Simulation summary

[r2SCAN+rVV10//rev-vdW-DF2] elementary step BH₃* → BH₂* + H* on Cl-covered Mo(110) with 5.3 preadsorbed Cl atoms per nm², 1.12 nm² cell (remark: the same calculation in rev-vdW-DF2 missed its lab check on clean surfaces' barriers): ETS − EIS, with the adsorbed reactant as initial state = 0.31 eV, transition-state energy relative to that on the clean surface, both referenced to the gas phase = 0.55 eV
[r2SCAN+rVV10//rev-vdW-DF2] reaction Rh(MeCp)(chd)* → Rh(MeCp)* + chd* on Rh(111), chd: 1,3-cyclohexadiene (remark: the same calculation in rev-vdW-DF2 missed its lab check; the energy of spin polarization is rev-vdW-DF2's; the saddle is mainly another motion than the bond's breaking; the slab's lower magnetic state isn't used): ETS − EIS, with the adsorbed reactant as initial state = 1.06 eV, transition-state level on the energy profile, with the gas-phase reactant as zero = -0.67 eV